Simulation summary

At the HSE06 (partly with r²SCAN force constants) + T-matrix and Boltzmann transport level, a substitutional Au dopant in diamond (C) (-1 charge state with 2 unpaired e⁻, excluding scattering by free carriers) (remark: the same calculation in r2SCAN missed its lab check on dopants that give free carriers; leaves out scattering by the defect's spin or reorientation; rough, as its spin state depends on the k-points) shows a lattice thermal conductivity at 300 K (1e17 defects/cm³) of 2450 W/(m K), a lattice thermal conductivity at 300 K (1e18 defects/cm³) of 2120 W/(m K), a lattice thermal conductivity at 300 K (1e19 defects/cm³) of 1210 W/(m K), a lattice thermal conductivity at 300 K (1e20 defects/cm³) of 305 W/(m K) and a lattice thermal conductivity at 300 K (1e21 defects/cm³) of 51.8 W/(m K).
At the HSE06 (partly with r²SCAN force constants) + T-matrix and Boltzmann transport level, substitutional Zr on the Ga site in beta-Ga₂O₃ (C2/m) (octahedral Ga site, +1 charge state, free-carrier scattering neglected, defect concentration 1×10²⁰ cm⁻³, directionally averaged) (remark: the same calculation in r2SCAN missed its lab check on dopants that give free carriers) shows a lattice thermal conductivity at 300 K (with only the defect's mass change) of 16.1 W/(m K).
According to PBEsol (partly with r²SCAN force constants) + T-matrix and Boltzmann transport, Si in an interstitial position in sapphire (Al₂O₃) (charge state +4, free-carrier scattering neglected, defect concentration 1 × 10²⁰ cm⁻³) (remark: the same calculation in r2SCAN missed its lab check on dopants that give free carriers; the defect's scattering is probably a little low) has a lattice thermal conductivity at 300 K (perpendicular to c) of 26.2 W/(m K) and a lattice thermal conductivity at 300 K (along c) of 26.2 W/(m K).
At the r²SCAN + T-matrix and Boltzmann transport level, substitutional As on the Zn site in ZnInGaO₄ (R3m) (modeled as ordered, 1 x 10^20 defects per cm^3 of charge +3, ignoring phonon scattering by free carriers, mean over all directions) (remark: this method missed its lab check on dopants that give free carriers; the real, disordered material conducts heat much less well) shows a lattice thermal conductivity at 300 K (with only the defect's mass change) of 24.6 W/(m K).
According to r²SCAN + T-matrix and Boltzmann transport, substitutional B on the C site in zinc blende SiC (charge state -1, free-carrier scattering neglected, defect concentration 1 × 10²⁰ cm⁻³) (remark: this method missed its lab check on dopants that give free carriers; the defect's scattering is probably a little low; the change in the bonds probably reaches beyond the atoms calculated) has a lattice thermal conductivity at 300 K (free paths limited by boundaries to 20 nm) of 36.5 W/(m K), a lattice thermal conductivity at 300 K (free paths limited by boundaries to 100 nm) of 105 W/(m K) and a lattice thermal conductivity at 300 K (free paths limited by boundaries to 1000 nm) of 248 W/(m K).
At the HSE06 (partly with r²SCAN force constants) + T-matrix and Boltzmann transport level, Y on Ga's site in zinc-blende GaAs (F-43m) (neutral) (remark: the same calculation in r2SCAN missed its lab check; from a small supercell, whose images affect the defect strongly) shows a lattice thermal conductivity at 300 K (1e17 defects/cm³) of 46.0 W/(m K), a lattice thermal conductivity at 300 K (1e18 defects/cm³) of 44.5 W/(m K), a lattice thermal conductivity at 300 K (1e19 defects/cm³) of 37.5 W/(m K), a lattice thermal conductivity at 300 K (1e20 defects/cm³) of 22.9 W/(m K) and a lattice thermal conductivity at 300 K (1e21 defects/cm³) of 9.61 W/(m K).
According to PBEsol (partly with r²SCAN force constants) + Boltzmann transport (3- and 4-phonon scattering), wurtzite ZnO (P63mc) (averaged over directions) (remark: not checked against measurements) has a lattice thermal conductivity at 300 K (isotopically pure) of 51.3 W/(m K).
According to HSE06 (partly with r²SCAN force constants) + T-matrix and Boltzmann transport, substitutional Y on the Ga site in wurtzite GaN (with 1 × 10²⁰ cm⁻³ of charge-neutral defects) (remark: the same calculation in r2SCAN missed its lab check; from a small supercell, whose images affect the defect strongly) has a lattice thermal conductivity at 300 K (perpendicular to c) of 129 W/(m K) and a lattice thermal conductivity at 300 K (along c) of 119 W/(m K).
According to r²SCAN + T-matrix and Boltzmann transport, B in an interstitial position in β-Si₃N₄ (P6₃/m) (defect charge +1, conc. 1E20 cm-3, w/o free-carrier scattering, directional avg.) (remark: this method missed its lab check on dopants that give free carriers; the defect's scattering is probably a little low; this method makes the pure crystal's conductivity far too high) has a lattice thermal conductivity at 300 K (free paths limited by boundaries to 20 nm) of 18.6 W/(m K), a lattice thermal conductivity at 300 K (free paths limited by boundaries to 100 nm) of 37.7 W/(m K) and a lattice thermal conductivity at 300 K (free paths limited by boundaries to 1000 nm) of 69.9 W/(m K).
According to r²SCAN + T-matrix and Boltzmann transport, Sb on B's site in BN (F-43m) (neutral, 1e20 defects/cm³) (remark: this method missed its lab check) has a lattice thermal conductivity at 300 K (free paths limited by boundaries to 20 nm) of 47.8 W/(m K), a lattice thermal conductivity at 300 K (free paths limited by boundaries to 100 nm) of 94.9 W/(m K) and a lattice thermal conductivity at 300 K (free paths limited by boundaries to 1000 nm) of 136 W/(m K).
At the PBEsol (partly with r²SCAN force constants) + T-matrix and Boltzmann transport level, H on P's site in zinc-blende AlP (F-43m) (charge +2, H relaxed off the site, no free-carrier scattering, 1e20 defects/cm³) (remark: the same calculation in r2SCAN missed its lab check on dopants that give free carriers; the defect's scattering is probably a little low) shows a lattice thermal conductivity at 300 K (free paths limited by boundaries to 20 nm) of 8.11 W/(m K), a lattice thermal conductivity at 300 K (free paths limited by boundaries to 100 nm) of 13.8 W/(m K) and a lattice thermal conductivity at 300 K (free paths limited by boundaries to 1000 nm) of 21.4 W/(m K).
At the PBEsol (partly with r²SCAN force constants) + T-matrix and Boltzmann transport level, substitutional Ge on the P site in 3C-GaP (charge state -1, free-carrier scattering neglected, defect concentration 1 × 10²⁰ cm⁻³) (remark: the same calculation in r2SCAN missed its lab check on dopants that give free carriers; the defect's scattering is probably a little low) shows a lattice thermal conductivity at 300 K (with only the defect's force-constant change) of 77.5 W/(m K).
According to HSE06 (partly with r²SCAN force constants) + T-matrix and Boltzmann transport, substitutional Sb on the B site in cubic BAs (neutral charge state) (remark: the same calculation in r2SCAN missed its lab check; rough, as it's largely extrapolated to long waves; rough, as its electronic state depends on the k-points; rough, as an atom is too loosely held to be harmonic; the force constants are rough) has a lattice thermal conductivity at 300 K (1e21 defects/cm³) of 18.4 W/(m K).
At the HSE06 (partly with r²SCAN force constants) + T-matrix and Boltzmann transport level, interstitial Li in wurtzite AlN (P63mc) (charge +1, no free-carrier scattering, 1e20 defects/cm³, averaged over directions) (remark: the same calculation in r2SCAN missed its lab check on dopants that give free carriers; the defect's scattering is probably a little low) shows a lattice thermal conductivity at 300 K (free paths limited by boundaries to 20 nm) of 30.4 W/(m K), a lattice thermal conductivity at 300 K (free paths limited by boundaries to 100 nm) of 71.4 W/(m K) and a lattice thermal conductivity at 300 K (free paths limited by boundaries to 1000 nm) of 147 W/(m K).
At the r²SCAN + T-matrix and Boltzmann transport level, substitutional Sb on the Al site in zinc blende AlAs (q = +2, without phonon-carrier scattering) (remark: this method missed its lab check on dopants that give free carriers; the defect's scattering is probably a little low) shows a lattice thermal conductivity at 300 K (1e17 defects/cm³) of 100 W/(m K), a lattice thermal conductivity at 300 K (1e18 defects/cm³) of 96.7 W/(m K), a lattice thermal conductivity at 300 K (1e19 defects/cm³) of 75.7 W/(m K), a lattice thermal conductivity at 300 K (1e20 defects/cm³) of 35.2 W/(m K) and a lattice thermal conductivity at 300 K (1e21 defects/cm³) of 12.6 W/(m K).
According to PBEsol (partly with r²SCAN force constants) + T-matrix and Boltzmann transport, substitutional As on the O site in MgO (Fm3̄m) (charge state +1, 2 unpaired electrons, free-carrier scattering neglected, defect concentration 1 × 10²⁰ cm⁻³) (remark: the same calculation in r2SCAN missed its lab check on dopants that give free carriers; the defect's scattering is probably a little low; leaves out scattering by the defect's spin or reorientation) has a lattice thermal conductivity at 300 K (free paths limited by boundaries to 20 nm) of 14.4 W/(m K), a lattice thermal conductivity at 300 K (free paths limited by boundaries to 100 nm) of 20.7 W/(m K) and a lattice thermal conductivity at 300 K (free paths limited by boundaries to 1000 nm) of 26.8 W/(m K).
According to HSE06 (partly with r²SCAN force constants) + T-matrix and Boltzmann transport, substitutional Pt on the In site in bixbyite In₂O₃ (Ia3̄) (1 × 10²⁰ cm⁻³ defects in the +1 charge state on S₆ indium sites, excluding phonon scattering by free carriers) (remark: the same calculation in r2SCAN missed its lab check on dopants that give free carriers; the defect's scattering is probably a little low) has a lattice thermal conductivity at 300 K (with only the defect's force-constant change) of 12.2 W/(m K).
According to HSE06 (partly with r²SCAN force constants) + T-matrix and Boltzmann transport, Cu in an interstitial position in cubic BP (q = +1, without phonon-carrier scattering) (remark: the same calculation in r2SCAN missed its lab check on dopants that give free carriers) has a lattice thermal conductivity at 300 K (1e17 defects/cm³) of 529 W/(m K), a lattice thermal conductivity at 300 K (1e18 defects/cm³) of 496 W/(m K), a lattice thermal conductivity at 300 K (1e19 defects/cm³) of 390 W/(m K), a lattice thermal conductivity at 300 K (1e20 defects/cm³) of 197 W/(m K) and a lattice thermal conductivity at 300 K (1e21 defects/cm³) of 62.1 W/(m K).
According to r²SCAN + T-matrix and Boltzmann transport, a substitutional Pb dopant in α-Ge (with 1 × 10²⁰ cm⁻³ of charge-neutral defects) (remark: this method missed its lab check) has a lattice thermal conductivity at 300 K (with only the defect's mass change) of 38.4 W/(m K) and a lattice thermal conductivity at 300 K (with only the defect's force-constant change) of 51.1 W/(m K).
According to PBEsol (partly with r²SCAN force constants) + T-matrix and Boltzmann transport, substitutional Ni on the Sn site in rutile SnO₂ (charge state 0, defect concentration 1×10²⁰ cm⁻³, orientational average) (remark: the same calculation in r2SCAN missed its lab check) has a lattice thermal conductivity at 300 K (free paths limited by boundaries to 20 nm) of 9.38 W/(m K), a lattice thermal conductivity at 300 K (free paths limited by boundaries to 100 nm) of 16.6 W/(m K) and a lattice thermal conductivity at 300 K (free paths limited by boundaries to 1000 nm) of 25.3 W/(m K).
According to r²SCAN + T-matrix and Boltzmann transport, Li in an interstitial position in monoclinic HfO₂ (P2₁/c) (defect charge +1, conc. 1E20 cm-3, w/o free-carrier scattering, directional avg.) (remark: this method missed its lab check on dopants that give free carriers; the defect's scattering is probably a little low; the host's anharmonic force constants fit less well than usual) has a lattice thermal conductivity at 300 K (with only the defect's force-constant change, as if it had no mass) of 12.1 W/(m K).
According to PBEsol (partly with r²SCAN force constants) + T-matrix and Boltzmann transport, substitutional Pb on the In site in zinc blende InP (charge state +1, free-carrier scattering neglected, defect concentration 1 × 10²⁰ cm⁻³) (remark: the same calculation in r2SCAN missed its lab check on dopants that give free carriers; the defect's scattering is probably a little low) has a lattice thermal conductivity at 300 K (free paths limited by boundaries to 20 nm) of 3.80 W/(m K), a lattice thermal conductivity at 300 K (free paths limited by boundaries to 100 nm) of 8.40 W/(m K) and a lattice thermal conductivity at 300 K (free paths limited by boundaries to 1000 nm) of 15.9 W/(m K).
According to PBEsol (partly with r²SCAN force constants) + T-matrix and Boltzmann transport, substitutional B on the Be site in bromellite (BeO) (defect charge -1, with off-site relaxation of B, no phonon scattering by electrons or holes, mean over crystal directions) (remark: the same calculation in r2SCAN missed its lab check on dopants that give free carriers; the defect's scattering is probably a little low) has a lattice thermal conductivity at 300 K (1e17 defects/cm³) of 370 W/(m K), a lattice thermal conductivity at 300 K (1e18 defects/cm³) of 363 W/(m K), a lattice thermal conductivity at 300 K (1e19 defects/cm³) of 307 W/(m K), a lattice thermal conductivity at 300 K (1e20 defects/cm³) of 146 W/(m K) and a lattice thermal conductivity at 300 K (1e21 defects/cm³) of 43.3 W/(m K).
According to r²SCAN + T-matrix and Boltzmann transport, a substitutional As dopant in diamond cubic Si (Fd3̄m) (charge state +1, free-carrier scattering neglected, defect concentration 1 × 10²⁰ cm⁻³) (remark: this method missed its lab check on dopants that give free carriers) has a lattice thermal conductivity at 300 K (with only the defect's mass change) of 102 W/(m K) and a lattice thermal conductivity at 300 K (with only the defect's force-constant change) of 158 W/(m K).